First-principles data

We ran HSE06 on Ga on Sn's site next to Sb on Sn's site in rutile SnO2 (space group P42/mnm) (charge +1, spin 1/2, about Cs symmetry) and found that its net spin on all the Ga atoms is -0.01 electrons, its net spin on all the O atoms is 1.02 electrons, its net spin on all the Sb atoms is 0.00 electrons and its net spin on all the Sn atoms is -0.01 electrons.
When an O atom (neighbours Zn at 1.96 Å (which has 4 O), In at 2.11 Å (5 O), In at 2.17 Å (4 O), In at 2.37 Å (6 O); 2.52 Å from the defect) at an O vacancy (charge +2; the missing O was bonded to 4 In; nearest metals In at 2.2 Å, In at 2.3 Å, In at 2.4 Å, In at 2.8 Å and Zn at 3.2 Å) in In-Zn-O in the amorphous phase (In:Zn at. ratio 1:1) is calculated with r2SCAN (remark: such values missed their lab check; a learned potential made the glass), the quadrupole coupling C_Q of ¹⁷O is -2.76 MHz and the field-gradient asymmetry η is 0.62.
We ran r2SCAN on a Ga atom (bonded to 4 O; 3.85 Å from the defect) at interstitial H (charge +1; as a hydroxyl; nearest metals Ga at 2.3 Å, Zn at 2.3 Å, Ga at 2.4 Å, Ga at 2.5 Å and In at 2.8 Å) in a-In–Ga–Zn–O with cation ratio In:Ga:Zn = 1:4:1 (remark: such values missed their lab check; a learned potential made the glass; the sign means little, as η is near 1) and found that its quadrupole coupling C_Q of ⁷¹Ga is 17.3 MHz and its field-gradient asymmetry η is 0.92.
When Fe migration by the vacancy mechanism in VN (space group P-6m2) (on V's site, paired with a vacancy of V) is calculated with r2SCAN, the Bader charge of Fe (in the lowest state) is 1.08 e, the magnetic moment of Fe (in the lowest state) is 2.88 μB, the relaxation volume (in the lowest state) is -1.5 Å³, the shortest Fe-N distance (in the lowest state) is 2.07 Å and the shortest Fe-V distance (in the lowest state) is 2.61 Å.
When the reaction Al(Me-amd)(C2H5)* → Al(Me-amd)* + C2H5* on Al-terminated Ni2Al3(10-11) (Me-amd: N,N'-dimethylacetamidinate) is calculated with harmonic transition-state theory on optB88-vdW//rev-vdW-DF2 (remark: the same calculation in rev-vdW-DF2 missed its lab check on barriers; the barrier may be far too high, as the top wasn't joined to the reactant; no saddle, as the path falls straight to the products), the log10 of the forward rate constant in s⁻¹ (200 °C) is -0.9, the log10 of the forward rate constant in s⁻¹ (300 °C) is 1.9, the log10 of the forward rate constant in s⁻¹ (400 °C) is 3.9 and the log10 of the backward rate constant in s⁻¹ (300 °C, per site at unit coverages) is 3.8.
When (100) cleavage through a layer of substitutional Pd on Mo sites in Mo (space group Im3̄m, cubic) (2.52 Pd per nm² or 1 per 4 primitive cells of the plane, neutral cell, cut between atomic planes 1.58 Å apart) is calculated with r2SCAN (remark: r2SCAN probably overstates the clean faces' magnetism), the rigid separation energy (rigidly separated, far apart) is 6.560 J/m².
We ran transition-state theory on PBEsol with r2SCAN+rVV10's prefactor on a single Sb adatom at a close-packed step of Au(100) (remark: the same calculation in r2SCAN+rVV10 missed its lab check on barriers; the prefactor is assumed, and may be tenfold off) and found that its rate per path of descending the step by exchange (25 °C) is 7.8e-05 s⁻¹, its rate per path of descending the step by exchange (100 °C) is 0.16 s⁻¹, its rate per path of descending the step by exchange (250 °C) is 930 s⁻¹ and its rate per path of descending the step by exchange (400 °C) is 110000 s⁻¹.
We ran ωB97M-V/SMD//B3LYP-D4 on the third transition state in the aqueous cleavage of the Si-Si bond of SiHF-Si on an edge of a ten-atom cage cut from silicon and capped with H, as on a (100) face (a cluster model of silicon) by F⁻ with NH4⁺ (3 further explicit waters, etchant at 1 mol/L, its parts already together, associative path; at this point: Si-O forms) and found that its intrinsic atomic orbital charge on the central Si is 1.34 e, its intrinsic atomic orbital charge on the leaving Si is -0.42 e and its Si-O Wiberg bond order (forming bond) is 0.19.
When an S atom (in C2H5S; bonded to C, and to Zn of the surface; accepting 2 H bonds from O) of reacted EtSH (split into C2H5S (on Zn) and H2O (with OH from the slab, with no bond to the surface)) on ZnO(101̄0) (wurtzite), hydroxylated, with 3.0 terminal OH/nm², 3.0 bridging OH/nm² and 3.0 H₂O/nm² (coverage 0.75 per nm²) is calculated with PBEsol ΔSCF on r2SCAN+rVV10 geometries (remark: not checked against measurements; other products may be lower), the core-level S 2p3/2 binding-energy shift (relative to S bonded to H and C in gaseous EtSH) is -2.92 eV.
We ran PBEsol on AlN:Ca,Hf (16.7 and 16.7 cat%, respectively), layered hexagonal structure with the layers fixed flat (clamped to the wurtzite phase's (0001) plane at -2% biaxial strain, one quasi-random Al32Ca8Hf8N48 cell) (remark: the same calculation in HSE06 missed its lab check) and found that its theoretical band gap (counting any defect levels) is 1.4 eV.
When an interstitial Si atom (Siᵢ) in CdTe is calculated with r2SCAN+rVV10, the distance from the Si atom to its nearest neighbour, Cd (charge 0) is 2.45 Å.
We ran r2SCAN with a full core hole on an O atom (neighbours Zn at 1.94 Å (which has 4 O), Zn at 1.96 Å (4 O), Zn at 1.97 Å (4 O), In at 2.36 Å (6 O)) in amorphous In-Ga-Zn oxide (In:Ga:Zn = 1:3:6) (defect-free, quenched sample 8, 1 eV broadening, energy scale calibrated to ZnO's measured peak) (remark: such values missed their lab check; a learned potential made the glass) and found that its onset of the O K-edge absorption (where the cross-section reaches 0.25 Mb) is 531.91 eV, its centroid of the O K-edge absorption (over 528 to 548 eV) is 538.55 eV, its peak energy of the O K-edge absorption (1st of 4 peaks) is 533.9 eV, its peak energy of the O K-edge absorption (2nd of 4 peaks) is 535.3 eV, its peak energy of the O K-edge absorption (3rd of 4 peaks) is 538.6 eV and its peak energy of the O K-edge absorption (4th of 4 peaks) is 544.5 eV.